## cubic nickel diarsenide (NiAs2) (space group #225), ε_[110] = +1%, uniaxial
MACE-MPA-0 (machine-learned potential) results
lowest optical phonon frequency at Γ (imaginary shown as negative): 128.2 cm-1

## cubic Nb1 Ta1 W2 (space group #216)
rev-vdW-DF2 results
elastic stiffness constant C44: 65.65 GPa
isotropic Poisson ratio (VRH): 0.357
polycrystalline longitudinal elastic wave velocity vl: 4.706 km/s
polycrystalline transverse sound velocity: 2.219 km/s
Debye temperature ΘD from the average sound velocity: 290.8 K

## Ag2Mg2CS (space group P4mm)
WC results
direction-averaged hole mass mh (harmonic mean): 0.263 m₀

## cubic Cs1 F6 Mn1 Na1 (space group #216)
PBE+U results
calculated band gap: 3.22 eV

## Ta3NbO10 (space group Amm2), +1.6% biaxial strain in the (001) plane
PBE0@PBE results
calculated band gap: 5.11 eV

## HgMgTe2 (space group R3m)
LDA results
volume: 33.0 Å³ per atom

## ZrPtS4 (space group C2/m), +1.5% biaxial strain in the (100) plane, other dimensions held
HSE06@PBE results
calculated band gap: 1.14 eV

## tetragonal Cr1 Fe1 Ni2 (space group #99)
MEAM (force field) results
Voigt–Reuss–Hill shear modulus: 58.78 GPa
polycrystalline Young's modulus (Hill): 158.8 GPa
elastic stiffness constant C11: 299.9 GPa
elastic stiffness constant C12: 84.80 GPa
elastic stiffness constant C13: 149.7 GPa
elastic stiffness constant C33: 224.4 GPa

## monoclinic Al2 Bi2 Li3 (space group #12)
PBE results
D(E) averaged from about 0.2 eV below to about 0.2 eV above EF: 0.221 states/eV per atom

## tetragonal Al1 As1 Mn2 Sc1 (space group #107), non-spin-polarized
PBEsol results
volume: 14.8 Å³ per atom

## hexagonal close-packed nickel
CHGNet 0.3.0 (machine-learned potential) results
remark: without LO-TO splitting
highest phonon wavenumber at q = 0 (without LO–TO splitting): 290 cm-1

## rhombohedral Hf1 N4 Si2 (space group #160), -3% isotropic strain within the (11-20) plane
MACE-MPA-0 (machine-learned potential) results
E_strained − E_unstrained: 15.90 meV per atom
half-trace of the in-plane stress tensor (compression negative): -8.121 GPa

## hexagonal Ca1 Cu5 (space group #191), -0.5% isotropic strain within the (11-20) plane
PBEsol results
cell length a: 4.999 Å
cell length c: 3.960 Å
volumetric mass density: 6.895 g/cm3
avg. NN distance rNN: 2.522 Å
d_min(Cu–first shell): 2.446 Å
d_max from Cu to its first coordination shell: 2.520 Å
experiment: unstrained Ca1 Cu5 (Ca1 Cu5 type, P6/mmm): a = 5.1, c = 4.1 Å

## B1 zinc monoxide
HSE06@PBE results
calculated band gap: 2.63 eV
experiment: ZnO (phase not stated): band gap 3.35 eV (bulk literature value)

## tetragonal Nb1 O6 Sr2 Ti1 (space group #123), -0.5% isotropic strain within the (001) plane
PBEsol results
D(E) averaged from about 0.2 eV below to about 0.2 eV above EF: 0.187 states/eV per atom
E_strained − E_unstrained: 0.893 meV per atom
half-trace of the in-plane stress tensor (compression negative): -2.127 GPa

## ScInN2 (space group P4/mmm)
rSCAN results
bulk elastic modulus: 199 GPa

## rock-salt HfN (space group Fm-3m)
PBE results
bulk elastic modulus: 272 GPa
experiment: bulk modulus 306 GPa (rock salt)

## hexagonal As7 Eu2 Os12 (space group #174)
PBE+U results
largest atomic spin magnetic moment: 6.660 μB

## trigonal Ga2 In1 O6 Sc1 (space group #164)
PBEsol results
remark: without LO-TO splitting
highest phonon wavenumber at q = 0 (without LO–TO splitting): 664 cm-1

## tetragonal Cu2 O2 Sr1 (space group #141), +2% biaxial strain parallel to (110), zero out-of-plane strain
r2SCAN results
avg. NN distance rNN: 1.988 Å
d_min(O–first shell): 1.853 Å
d_max from O to its first coordination shell: 1.853 Å

## orthorhombic Al3 La2 O9 Y1 (space group #65), +2% isotropic strain within the (001) plane
MACE-MPA-0 (machine-learned potential) results
E_strained − E_unstrained: 9.559 meV per atom
half-trace of the in-plane stress tensor (compression negative): 6.853 GPa

## orthorhombic Ag1 In4 Ni6 Pd1 (space group #25), +1.5% isotropic strain within the (001) plane
r2SCAN results
D(E) averaged from about 0.4 eV below to about 0.4 eV above EF: 0.710 states/eV per atom

## PbRu2TiO6 (space group R3)
CHGNet 0.3.0 (machine-learned potential) results
Voigt–Reuss–Hill shear modulus: 23.02 GPa
polycrystalline Young's modulus (Hill): 65.52 GPa
elastic stiffness constant C11: 209.8 GPa
elastic stiffness constant C12: 156.7 GPa
elastic stiffness constant C13: 121.5 GPa
elastic stiffness constant C33: 135.4 GPa

## KNiN3O9 (space group P-6c2)
PBE+U results
largest atomic spin magnetic moment: 1.790 μB

## monoclinic Ba1 Bi2 Mg1 Sb2 (space group #8)
PBE results
D(E) averaged from about 0.2 eV below to about 0.2 eV above EF: 0.420 states/eV per atom

## La2MoN2O2 (space group P-6m2), at 2.5 GPa
PBE results
remark: doubtful
spin polarization ratio near the Fermi energy: -30.07 %

## tetragonal Si3 Sn1 (space group #115), +1% isotropic strain within the (110) plane
PBE results
remark: doubtful: the gap is so narrow that the bands may be inverted
electron effective mass: 0.26 m₀

## rhombohedral As1 Cl1 Mg2 (space group #160), -3% isotropic strain within the (0001) plane
PBEsol results
lattice strain Δd/d0 of the (0001) planes: 4.264 %

## trigonal C3 Cr1 Mo1 Ta1 (space group #156), -1% isotropic strain within the (0001) plane
PBE results
magnetization M: 0.26 μ_B/atom

## MoSSe (space group P-6m2), +1.2% biaxial strain in the (0001) plane
PET-OMAD-S+D3(BJ) (machine-learned potential) results
E_strained − E_unstrained: 4.029 meV per atom
half-trace of the in-plane stress tensor (compression negative): 3.032 GPa

## cubic Al1 Au1 Ga1 (space group #216)
revPBE results
formation energy per atom: -0.32 eV/atom

## tetragonal B1 Ge1 Li1 O4 (space group #82), +2.4% biaxial strain parallel to (001), zero out-of-plane strain
SevenNet-0 (machine-learned potential) results
remark: without LO-TO splitting
highest phonon wavenumber at q = 0 (without LO–TO splitting): 855 cm-1